gallium arsenide, iron at an interstitial site (Fe_i), charge +2, spin 2, about C3v symmetry, nucleus: Ga with 4 As at 2.43 to 2.55 Å, 5.02 Å from the atom with the most spin, mean of 3 alike
functional: PBEsol on HSE06 geometries
remark: the isotropic part lacks core polarization
gallium-69 contact hyperfine constant: 0.36 MHz
⁶⁹Ga anisotropic hyperfine parameter b (A∥ = a + 2b): 1.92 MHz

gallium nitride, complex of boron at the gallium position and arsenic at the nitrogen position (B_Ga–As_N), charge +1, spin 1/2, about Cs symmetry, nucleus: Ga with 3 N at 1.92 to 1.93 Å and 1 As at 2.31 Å, 2.31 Å from the atom with the most spin, mean of 2 alike
functional: r2SCAN on HSE06 geometries
remark: the isotropic part lacks core polarization; in a test radical the isotropic part was over 25% off the all-electron value
gallium-69 contact hyperfine constant: -36.2 MHz
⁶⁹Ga anisotropic hyperfine parameter b (A∥ = a + 2b): 4.02 MHz

β-gallium oxide (C2/m), complex of lithium at an interstitial site and zinc at the gallium position (Li_i–Zn_Ga), charge +2, spin 1, on the Ga site with 4 O at a mean 1.84 Å, about Cs symmetry, nucleus: Ga with 4 O at 1.82 to 1.89 Å, 1.89 Å from the atom with the most spin, mean of 2 alike
functional: r2SCAN on HSE06 geometries
remark: the isotropic part lacks core polarization; in a test radical the isotropic part was over 25% off the all-electron value
gallium-69 contact hyperfine constant: -39.0 MHz
⁶⁹Ga anisotropic hyperfine parameter b (A∥ = a + 2b): 0.50 MHz

gallium phosphide, complex of silicon at the gallium position and nitrogen at the phosphorus position (Si_Ga–N_P), charge 0, spin 1/2, about Cs symmetry, nucleus: Ga with 1 N at 2.12 Å and 3 P at 2.39 to 2.41 Å, 3.29 Å from the atom with the most spin
functional: DFT-HSE06
remark: probably depends on the cell's size; rough, as it's sensitive to the k-mesh; the isotropic part lacks core polarization
gallium-69 contact hyperfine constant: 219 MHz
⁶⁹Ga anisotropic hyperfine parameter b (A∥ = a + 2b): 8.34 MHz